First-principles data

MoO₃ (R3c), wavelength: 193 by HSE06 → refractive index at 193 nm on HSE06's bands 1.62, birefringence at 193 nm on HSE06's bands 0.554
MgPdO₃ (R3̄), wavelength: 193 by HSE06 → refractive index at 193 nm on HSE06's bands 1.16, birefringence at 193 nm on HSE06's bands 0.359